DFT results

At the PBEsol level, Ru4GeSi3 [R3] (+2% biaxial strain in the (0001) plane, other dimensions held) shows a strain energy of 16.66 meV atom⁻¹ and an average in-plane stress (σxx + σyy)/2 (tensile > 0) of 9.547 GPa.
At the Tersoff (force field) level, ordered Si0.5Ge0.5 [P3m1] (-1% isotropic strain within the (10-10) plane) shows a strain energy of 2.496 meV atom⁻¹ and an average in-plane stress (σxx + σyy)/2 (tensile > 0) of -1.903 GPa.
According to PET-OMat-S (machine-learned potential), La2Se2HI [Pmm2] (+2% isotropic strain within the (100) plane) has a strain energy of 3.147 meV atom⁻¹ and an average in-plane stress (σxx + σyy)/2 (tensile > 0) of 0.800 GPa.
According to EAM (force field), Fe5Co4Pt2Ni3 [P4mm] (-1.5% strain applied along the [001] axis) has a strain energy of 0.650 meV atom⁻¹ and a uniaxial stress (+ tensile, − compressive) of -1.192 GPa.
At the PET-MAD-S 1.6 (machine-learned potential) level, Pd6Ge2Si [P-6] (-1.2% biaxial strain in the (0001) plane) shows a strain energy of 1.239 meV atom⁻¹ and an average in-plane stress (σxx + σyy)/2 (tensile > 0) of -1.161 GPa.
At the Tersoff (force field) level, zincblende SiC ([001], [110] shear strain component = +2.4%) shows a strain energy of 4.460 meV atom⁻¹ and a shear stress τ of 5.748 GPa.
According to PET-MAD-S 1.6+D3(BJ) (machine-learned potential), LaScSi2O7 [C2] (under biaxial strain of +2.4% in the (010) plane, other dimensions fixed) has a strain energy of 15.22 meV atom⁻¹ and an average in-plane stress (σxx + σyy)/2 (tensile > 0) of 7.699 GPa.
At the LDA level, Ga2SiTe [P3m1] (under biaxial strain of +2% in the (0001) plane, other dimensions fixed) shows a strain energy of 9.127 meV atom⁻¹ and an average in-plane stress (σxx + σyy)/2 (tensile > 0) of 2.756 GPa.
At the LDA level, α-LiAlO2 (under biaxial strain of +1% in the (11-20) plane, other dimensions fixed) shows a strain energy of 1.570 meV atom⁻¹ and an average in-plane stress (σxx + σyy)/2 (tensile > 0) of 3.761 GPa.
At the PET-OMAD-S (machine-learned potential) level, HgZn3S4 [Pm] (+3% biaxial strain in the (010) plane, other dimensions held) shows a strain energy of 18.08 meV atom⁻¹ and an average in-plane stress (σxx + σyy)/2 (tensile > 0) of 4.396 GPa.
At the SevenNet-l3i5+D3(BJ) (machine-learned potential) level, Pb2HfZrO6 [R3m] (+2.4% isotropic strain within the (11-20) plane) shows a strain energy of 10.79 meV atom⁻¹ and an average in-plane stress (σxx + σyy)/2 (tensile > 0) of 4.690 GPa.
According to CHGNet 0.3.0+D3(BJ) (machine-learned potential), LaBiAl2O6 [R32] (+1.5% biaxial strain in the (0001) plane, other dimensions held) has a strain energy of 6.558 meV atom⁻¹ and an average in-plane stress (σxx + σyy)/2 (tensile > 0) of 6.382 GPa.
According to PBEsol, AgCuTa2O6 [R32] (+1% uniaxial strain along [0001]) has a strain energy of 0.544 meV atom⁻¹ and a uniaxial stress (+ tensile, − compressive) of 1.687 GPa.
According to PET-OMAD-S (machine-learned potential), ordered Ge1.5Si1.5N4 [R-3m] (+1.2% strain applied along the [0001] axis) has a strain energy of 2.429 meV atom⁻¹ and a uniaxial stress (+ tensile, − compressive) of 7.091 GPa.
At the SCAN level, Pb8S6SeTe [R-3m] (-0.5% strain applied along the [0001] axis) shows a strain energy of 0.113 meV atom⁻¹ and a uniaxial stress (+ tensile, − compressive) of -0.259 GPa.
According to optB88-vdW, Ga2NP [P-4m2] (-3.6% strain applied along the [100] axis) has a strain energy of 12.47 meV atom⁻¹ and a uniaxial stress (+ tensile, − compressive) of -7.051 GPa.
According to PBE, an atomically thin sheet of Sb2Se2Te (in-plane εxx = εyy = -1.5%) has a strain energy of 3.560 meV atom⁻¹ and an average in-plane stress (tensile positive) of -1.313 N/m.
At the rigid-ion Morse (force field) level, BaFe2TiO6 [R3] (+1% strain applied along the [0001] axis) shows a strain energy of 0.823 meV atom⁻¹ and a uniaxial stress (+ tensile, − compressive) of 2.212 GPa.
At the SevenNet-0 (machine-learned potential) level, TiNbCo6 [P4/mmm] (-1% strain applied along the [001] axis) shows a strain energy of 0.294 meV atom⁻¹ and a uniaxial stress (+ tensile, − compressive) of -0.814 GPa.
At the PBEsol level, ordered In0.5Ga0.5Sb [P3m1] (-1% isotropic strain within the (0001) plane) shows a strain energy of 2.037 meV atom⁻¹ and an average in-plane stress (σxx + σyy)/2 (tensile > 0) of -1.008 GPa.
At the MS2 level, LaCo2As2 [I4/mmm] (+3% isotropic strain within the (001) plane) (remark: doubtful: it includes the strain energy of another functional's geometry) shows a strain energy of 5.956 meV atom⁻¹.
At the LDA level, NbP [I4_1md] (under biaxial strain of -2.4% in the (100) plane, other dimensions fixed) shows a strain energy of 27.17 meV atom⁻¹ and an average in-plane stress (σxx + σyy)/2 (tensile > 0) of -12.43 GPa.
At the PBEsol level, NiIn2SnO6 [P-6m2] (+3.6% isotropic strain within the (0001) plane) (remark: doubtful) shows a strain energy of 23.42 meV atom⁻¹.
According to PET-MAD-S 1.6 (machine-learned potential), an atomically thin sheet of ZrSnS2Se2 (in-plane εxx = εyy = +2%) has a strain energy of 8.244 meV atom⁻¹ and an average in-plane stress (tensile positive) of 1.555 N/m.
According to PET-OMAD-S (machine-learned potential), GaAlNAs [P3m1] (-1% isotropic strain within the (0001) plane) has a strain energy of 1.450 meV atom⁻¹ and an average in-plane stress (σxx + σyy)/2 (tensile > 0) of -1.518 GPa.
According to GFN1-xTB (tight binding), SnSi2Ge3 [C222] (-1% isotropic strain within the (001) plane) has a strain energy of 1.533 meV atom⁻¹ and an average in-plane stress (σxx + σyy)/2 (tensile > 0) of -1.003 GPa.
At the rigid-ion Morse (force field) level, Li2SrSiO4 [P3_121] ([11-20], [1-100] shear strain component = +3.38%) shows a strain energy of 1.831 meV atom⁻¹ and a shear stress τ of 1.488 GPa.
At the MACE-MPA-0+D3(BJ) (machine-learned potential) level, Mg2TiGeO6 [R3] (+1% strain applied along the [0001] axis) shows a strain energy of 0.745 meV atom⁻¹ and a uniaxial stress (+ tensile, − compressive) of 2.323 GPa.
At the GFN1-xTB (tight binding) level, ordered GaP0.4As0.6 [Imm2] (ε = +2% along [010], all other strain components zero) shows a strain energy of 3.172 meV atom⁻¹ and a uniaxial stress (+ tensile, − compressive) of 2.118 GPa.
According to revPBE+D3, InAlO3 [Cm] (-3% isotropic strain within the (001) plane) has a strain energy of 10.97 meV atom⁻¹ and an average in-plane stress (σxx + σyy)/2 (tensile > 0) of -4.880 GPa.
According to PW91, LuScTa2O8 [Cm] (-1% strain applied along the [100] axis) has a strain energy of 0.880 meV atom⁻¹ and a uniaxial stress (+ tensile, − compressive) of -1.747 GPa.
According to PET-OMAD-S (machine-learned potential), ordered Mg0.25Zn0.75O [I-42m] (+1.5% isotropic strain within the (001) plane) has a strain energy of 1.662 meV atom⁻¹ and an average in-plane stress (σxx + σyy)/2 (tensile > 0) of 1.450 GPa.